Computed values

At the r²SCAN+rVV10 level, an F atom (in C2F3O2; bonded to C; one of 3 alike) of the adsorbed product of the step OH* + CF3COOH → O2CCF3* + H2O on hydroxylated rutile SnO2(110), with 4.7 terminal OH and 4.7 bridging OH per nm² (coverage 0.78 per nm²) (remark: the product may have lower forms) shows a F-C bond distance of 1.33 angstrom and a height z (z = 0 at the top heavy atom of the adsorbate-free surface) of 2.9 angstrom.

At the r²SCAN+rVV10 level, an F atom (bonded to C; one of 3 alike) of intact adsorbed CF3COOH on bare W(110) surface (coverage 0.88 per nm²) shows a F-C bond distance of 1.34 angstrom and a height z (z = 0 at the top heavy atom of the adsorbate-free surface) of 3.6 angstrom.